{"formula": "HZO", "sg": "Pc, monoclinic", "case": "tantalum-vacancy pair (Ta_{Hf}–V_{O}), polar orthorhombic phase, Hf and Zr in alternate (001) planes, charge 0, spin 1/2, on the O site with 2 Hf and 2 Zr at a mean 2.19 Å, about C1 symmetry, nucleus: Zr with 6 O at 2.07 to 2.21 Å, 3.32 Å from the atom with the most spin", "xc": "HSE06", "remark": "hardly checked against measurements for such a metal; the isotropic part is numerically unsure by about 3 MHz; the isotropic part lacks core polarization", "smallest-magnitude principal value of the ⁹¹Zr hyperfine tensor [MHz]": 9.27, "zirconium-91 principal hyperfine coupling (intermediate in magnitude) [MHz]": 13.1, "⁹¹Zr hyperfine interaction tensor eigenvalue of greatest magnitude [MHz]": 14.1}